First-principles data

C18H10Cl2Bi2 [P2_1/c] by DD-r2SCANH -> theoretical energy band gap 4.45 eV
C9H6CrO3 [P2_1/m], at 3 gigapascals by HSE06+D3 -> theoretical energy band gap 4.23 eV
Rb2Cs2TeSe [C2/c], Imm2 ordering by HSE06 -> theoretical energy band gap 2.65 eV
IrSr2 [I4/mcm] by HSE12s+SOC -> theoretical energy band gap 0.00 eV